Simulation summary

At the PBEsol on HSE06 geometries level, a S atom occupying a C lattice site in 4H-SiC (4H polytype, charge +1, spin 1/2, on the hexagonal site of C, about Cs symmetry, nucleus: C with 4 Si at 1.88 to 1.90 Å, 4.46 Å from the atom with the most spin, mean of 3 alike) shows a ¹³C Fermi contact term a of 22.8 MHz, a dipolar ¹³C hyperfine coupling constant T (A∥ = a_iso + 2T) of 0.77 MHz and a Voronoi atomic spin population ρ of 0.011 electrons.

At the PBEsol on HSE06 geometries level, a substitutional Hf atom in diamond (C) (charge -1, spin 1/2, about D2d symmetry, nucleus: C with 4 C at 1.51 to 1.54 Å, 5.07 Å from the atom with the most spin, mean of 8 alike) shows a ¹³C Fermi contact term a of 8.33 MHz, a dipolar ¹³C hyperfine coupling constant T (A∥ = a_iso + 2T) of -0.06 MHz and a Voronoi atomic spin population ρ of 0.003 electrons.